According to HISS, near-interface V_Ga, fully strained (pseudomorphic) In0.5Ga0.5As on InP(001) (depth 8.1 Å in In0.5Ga0.5As from interface 1, 4 As nearest neighbours) (remark: one site in one model; shallow levels aren't counted; the defect moves or rebonds away from this site) has a q(EF = E_VBM), In0.5Ga0.5As of 1 e and a stable charge state at the CBM of In0.5Ga0.5As of -3 e.
At the TASK level, an As dangling bond backed by one each of As, Ga and In, with an O atom added, near the interface of Al2O3 on As-terminated In0.5Ga0.5As(001) (0.9 Å below the upper Al2O3/As-terminated In0.5Ga0.5As(001) interface (interface 1), in the In0.5Ga0.5As) (remark: one site in one model; shallow levels aren't counted; a lower structure may be missing; the passivant also bonds to other atoms; the passivant doesn't stay bonded at the defect; the defect moves or rebonds away from this site) shows a q(EF = E_VBM), In0.5Ga0.5As of -1 e and a stable charge state at the CBM of In0.5Ga0.5As of -3 e.